DFT results

crystal & space group & functional & volume-normalised absorption cross-section of a small spherical particle in water over 400–700 nm [μm²/μm³] & volume-normalised absorption cross-section of a small spherical particle in water over 700–1350 nm [μm²/μm³] \\
\hline
Sc4HfN5 (scandium hafnium nitride) & Immm & DFT (r2SCAN) & 3.1 & 30 \\
La2Ni4RhGe3 & P-4m2 & DFT (r2SCAN) & 19 & 6.0 \\
D022 Pd3Ta & - & DFT (r2SCAN) & 6.4 & 3.1 \\
Pt12ZnSn3 & P4/mmm & DFT (r2SCAN) & 10 & 2.3 \\